DFT results

Crystal  Space group  Theory  Remark  Calculated energy gap [eV]
rubidium aluminum germanide RbAlGe  P4/nmm  r²SCAN  -  0.00
Al3BAs4O16  I-4  GW (G0W0@r2SCAN)  -  8.36
brucite-type MnO2H2  -  r2SCAN+rVV10  -  1.69
thulium nickel silicide TmNi2Si2  I4/mmm  r²SCAN  4f levels left out  0.00
InGeAsO6  P312  r2SCAN+rVV10  -  2.76
potassium niobium oxide KNbO2  P63/mmc  HSE  -  1.84
intermetallic Y2ScPd  Pnma  r²SCAN  -  0.00
CsLiH2  Fd-3m  HSE  -  4.61